Calculated properties

Q: What does r²SCAN+rVV10 with independent particles and G0W0's gap, at long wavelengths give for hexagonal cadmium hydroxychloride (P63mc) (gap: G0W0, wavelength: 589, thickness: 500)?
A: The zero-frequency IPA refractive index n(0) is 1.78 and the long-wavelength birefringence in the independent-particle approximation is 0.011.

Task: estimate the r²SCAN+rVV10 result for CsLa2PS2 (P63/mmc).
Answer: net magnetization 0.0 μB per atom

Task: estimate the r²SCAN+U result for ferrous pseudobrookite (iron dititanate).
Answer: calculated energy gap 1.5 eV

Task: estimate the DFT (r2SCAN) result for a (11-20) slab of rhombohedral SnPdIrHf2As (R3m).
Answer: surface energy γ 1.8 J/m2

Task: estimate the DFT (r2SCAN) result for rhombohedral Al7GaO12 (R-3).
Answer: B0 254 GPa

Task: estimate the DFT-PBEsol result for orthorhombic Na2LaO5P (Pna21).
Answer: G 34 GPa and Young modulus 84 GPa

Q: What does DFT (r2SCAN) give for CsIO3 (R3m)?
A: The B0 is 23 GPa.

Q: What does DFT-PBEsol give for SrPd4O5 (I4/m)?
A: The B0 is 141 GPa.